Calculated properties

With PET-OMat-S (machine-learned potential), we obtain for Au₂NiGa (#123) a VRH shear modulus G of 29.71 GPa, a VRH-averaged elastic modulus E of 83.13 GPa, an elastic stiffness coefficient c11 of 180.8 GPa, an elastic stiffness coefficient c12 of 108.0 GPa, an elastic stiffness coefficient c13 of 125.1 GPa and an elastic stiffness coefficient c33 of 156.1 GPa.
Calculations on layered hexagonal MgMoN₂ (pressurized to 3 GPa) with PET-OMAD-S (machine-learned potential) yield a VRH shear modulus G of 206.3 GPa, a VRH-averaged elastic modulus E of 491.8 GPa, an elastic stiffness coefficient c11 of 570.3 GPa, an elastic stiffness coefficient c12 of 157.8 GPa, an elastic stiffness coefficient c13 of 95.05 GPa and an elastic stiffness coefficient c33 of 562.1 GPa.
With Stillinger-Weber (force field), we obtain for ordered Cd₀.₂₅Hg₀.₅Zn₀.₂₅Te (#38) a VRH shear modulus G of 17.37 GPa, a VRH-averaged elastic modulus E of 46.20 GPa, a ν_VRH of 0.330, a longitudinal acoustic velocity (polycrystalline average) of 3.128 km s⁻¹, a polycrystalline transverse sound velocity of 1.577 km s⁻¹ and a θD from elastic constants of 165.2 K.
Calculations on Co₂ZnGe₂ (#164) with PET-OMat-S (machine-learned potential) yield a VRH shear modulus G of 58.26 GPa, a VRH-averaged elastic modulus E of 152.8 GPa, an elastic stiffness coefficient c11 of 201.7 GPa, an elastic stiffness coefficient c12 of 86.57 GPa, an elastic stiffness coefficient c13 of 87.24 GPa and an elastic stiffness coefficient c33 of 310.7 GPa.